First-principles data

| Compound | Case | Theory | Remark | Result |
|---|---|---|---|---|
| O vacancy in amorphous In–Ga–O with a cation ratio In:Ga of 1:2 | model 7 (180 atoms/cell) | HISS + transition-state theory with r2SCAN prefactors | a learned potential made the glass; not checked against measurements | log10 of the defect's diffusivity in cm²/s (charge +2, at 100 °C) -35.0; log10 of the defect's diffusivity in cm²/s (charge +2, at 200 °C) -27.6; log10 of the defect's diffusivity in cm²/s (charge +2, at 300 °C) -22.7; log10 of the defect's diffusivity in cm²/s (charge +2, at 400 °C) -19.3 |
| H interstitial defect in a low-density amorphous InGaZnO4 network (5.24 g cm⁻³) | model 8 (168 atoms/cell) | HISS + transition-state theory with r2SCAN prefactors | a learned potential made the glass; the activation energy is too high, to judge by measurements | log10 of the defect's diffusivity in cm²/s (charge +1, at 100 °C) -24.3; log10 of the defect's diffusivity in cm²/s (charge +1, at 200 °C) -19.5; log10 of the defect's diffusivity in cm²/s (charge +1, at 300 °C) -16.3; log10 of the defect's diffusivity in cm²/s (charge +1, at 400 °C) -14.2 |
| O vacancy in amorphous In–Ga–O with a cation ratio In:Ga of 1:5 | mean over samples | HISS + transition-state theory with r2SCAN prefactors | a learned potential made the glass; not checked against measurements | log10 of the defect's diffusivity in cm²/s (at 100 °C, Fermi level at the conduction band minimum, with trapping at charge 0) -32.4; log10 of the defect's diffusivity in cm²/s (at 200 °C, Fermi level at the conduction band minimum, with trapping at charge 0) -25.7; log10 of the defect's diffusivity in cm²/s (at 300 °C, Fermi level at the conduction band minimum, with trapping at charge 0) -21.3; log10 of the defect's diffusivity in cm²/s (at 400 °C, Fermi level at the conduction band minimum, with trapping at charge 0) -18.3 |
| interstitial H in amorphous Ga-Zn oxide (Ga:Zn = 1:2) | 156-atom sample no. 6 | DD-PBE0 + transition-state theory with r2SCAN prefactors | a learned potential made the glass; the activation energy is too high, to judge by measurements; a lower path may be missing | log10 of the defect's diffusivity in cm²/s (at 100 °C, Fermi level at the conduction band minimum, with trapping at charge -1) -27.3; log10 of the defect's diffusivity in cm²/s (at 200 °C, Fermi level at the conduction band minimum, with trapping at charge -1) -21.7; log10 of the defect's diffusivity in cm²/s (at 300 °C, Fermi level at the conduction band minimum, with trapping at charge -1) -18.0; log10 of the defect's diffusivity in cm²/s (at 400 °C, Fermi level at the conduction band minimum, with trapping at charge -1) -15.3 |
| oxygen vacancy in amorphous In–Ga–Zn–O (In:Ga:Zn = 5:1:3) | model 2 (168 atoms/cell) | HSE06 (relaxed in HSE06) + transition-state theory with r2SCAN prefactors | a learned potential made the glass; not checked against measurements; the highest saddle's energy is only estimated; corrected for the glass's own relaxation | log10 of the defect's diffusivity in cm²/s (charge +2, at 100 °C) -18.0; log10 of the defect's diffusivity in cm²/s (charge +2, at 200 °C) -14.6; log10 of the defect's diffusivity in cm²/s (charge +2, at 300 °C) -12.4; log10 of the defect's diffusivity in cm²/s (charge +2, at 400 °C) -10.9 |
| H interstitial in amorphous In-Ga-Zn-O (In:Ga:Zn = 2:3:1) | model 5 (174 atoms/cell) | r2SCAN + transition-state theory | a learned potential made the glass; the activation energy is too high, to judge by measurements | log10 of the defect's diffusivity in cm²/s (charge +1, at 100 °C) -22.5; log10 of the defect's diffusivity in cm²/s (charge +1, at 200 °C) -17.9; log10 of the defect's diffusivity in cm²/s (charge +1, at 300 °C) -14.9; log10 of the defect's diffusivity in cm²/s (charge +1, at 400 °C) -12.9 |
| interstitial H in amorphous In-Ga-O with an In/Ga atomic ratio of 1/1 | model 7 (180 atoms/cell) | r2SCAN + transition-state theory | a learned potential made the glass; the activation energy is too high, to judge by measurements | log10 of the defect's diffusivity in cm²/s (charge +1, at 100 °C) -22.4; log10 of the defect's diffusivity in cm²/s (charge +1, at 200 °C) -17.8; log10 of the defect's diffusivity in cm²/s (charge +1, at 300 °C) -14.8; log10 of the defect's diffusivity in cm²/s (charge +1, at 400 °C) -12.7 |
| H interstitial in amorphous In-Ga-Zn-O (In:Ga:Zn = 2:1:1) | model 1 (171 atoms/cell) | DD-PBE0 + transition-state theory with r2SCAN prefactors | a learned potential made the glass; the activation energy is too high, to judge by measurements | log10 of the defect's diffusivity in cm²/s (charge +1, at 100 °C) -16.1; log10 of the defect's diffusivity in cm²/s (charge +1, at 200 °C) -13.0; log10 of the defect's diffusivity in cm²/s (charge +1, at 300 °C) -10.9; log10 of the defect's diffusivity in cm²/s (charge +1, at 400 °C) -9.4 |
| oxygen vacancy in amorphous In–Ga–Zn–O (In:Ga:Zn = 1:2:1) | model 4 (171 atoms/cell) | DD-PBE0 + transition-state theory with r2SCAN prefactors | a learned potential made the glass; not checked against measurements; corrected for the glass's own relaxation | log10 of the defect's diffusivity in cm²/s (at 100 °C, Fermi level at the conduction band minimum, with trapping at charge 0) -30.2; log10 of the defect's diffusivity in cm²/s (at 200 °C, Fermi level at the conduction band minimum, with trapping at charge 0) -24.1; log10 of the defect's diffusivity in cm²/s (at 300 °C, Fermi level at the conduction band minimum, with trapping at charge 0) -20.2; log10 of the defect's diffusivity in cm²/s (at 400 °C, Fermi level at the conduction band minimum, with trapping at charge 0) -17.3 |